DFT results

Within r2SCAN+U, RbFePtF6 (space group F-43m) is found to have a volume of 15.8 Å³ per atom. BaCa2FeTe4I (space group I4/mcm) was studied in DFT (PBE), where its density equals 5.17 g/cm³, its energy above competing phases equals 178 meV/atom and its cohesive energy equals 3.51 eV/atom. Within r2SCAN meta-GGA, Ir3InGaS2 (space group R-3m) is found to have a volume of 17.2 Å³ per atom. Within r2SCAN meta-GGA, GdHfOs4 (space group F-43m) is found to have a volume of 17.3 Å³ per atom. Within PBE against the same mixture, Y2Rh3PtSi4 (space group Ibam) (compare: mixture) is found to have an energy in PBE above the mixture of its competing phases of 20 meV per atom. Within r2SCAN+U, BaWF6 (space group C2/m) is found to have a density of 5.98 g/cm³. LiCaBi (space group F-43m) was studied in HSE06 hybrid DFT, where its computed least direct gap equals 2.00 eV. LiAl(PO4)(OH) (space group P-1) was studied in HSE06 hybrid DFT, where its computed least direct gap equals 8.05 eV.